Calculations on a surface O atom (bonded to H and Ta, and to Ta of the adsorbate; 2.2 Å below the adsorbate-free surface's top heavy atom) beside the adsorbed product of the step O-H* + Ta(NtBu)(NEt2)3 → O-Ta(NtBu)(NEt2)2* + HNEt2 on amorphous Ta2O5 with 4.7 OH groups/nm² (coverage = 0.79/nm2) with PBEsol ΔSCF on r²SCAN+rVV10 geometries (remark: its lab check passed, but had no case like this; one small patch, and a learned potential made the glass; the surface is metastable, as it has a lower form; the product may have lower forms) yield a binding energy E_b of the oxygen 1s level with respect to the vacuum level of the surface without adsorbates (calibrated to one measured line) of 536.05 eV and a binding energy offset of the oxygen 1s photoemission peak from the substrate's own peak of 0.70 eV.